Simulation summary

reaction Ti(N(CH3)2)2(NH2)* → Ti(HN(CH3)2)(N(CH3)2)(NH)* on N/Ti-terminated TiN(100)
functional: rev-vdW-DF2
remark: this method missed its lab check
activation energy from the adsorbed reactant: 1.47 eV